Calculated properties

CrSnTe3, sheet by PBEsol → electron affinity 4.68 eV
SnBiSbSe₄, freestanding sheet by HSE06@PBE (remark: doubtful) → electron affinity 4.75 eV
Bi₂Sb₄Se₆Te₃, freestanding sheet by PBE0@PBE → electron affinity 4.41 eV
Li₃AlGa₂S₆, freestanding sheet by HSE06 → electron affinity 3.83 eV
GeSe, freestanding sheet by PBEsol → electron affinity 3.44 eV
TiS₂, freestanding sheet, on the lattice of TiSe2 by rSCAN → electron affinity 5.80 eV
ordered TiCl₁.₅Br₁.₅, freestanding sheet, +0.5% biaxial strain in its plane by PBEsol (remark: doubtful) → electron affinity 5.05 eV
MoSe₂, freestanding sheet by PBEsol → electron affinity 3.77 eV
ordered W₀.₅Mo₀.₅Se₂, freestanding sheet by HSE06@PBE → electron affinity 3.25 eV
ordered W₀.₅Mo₀.₅S₂, freestanding sheet by HSE06 (remark: doubtful: the k-points may have missed a band edge, or a crossing of bands) → electron affinity 5.79 eV
WTe₂, freestanding sheet by WC → electron affinity 3.68 eV
BN, sheet by r2SCAN+D4 → electron affinity 0.81 eV